Calculated properties

(0001)-oriented hexagonal Gd2O3 surface, 11.7 Å thin film
functional: HSE06+D3(BJ)
IP: 6.92 eV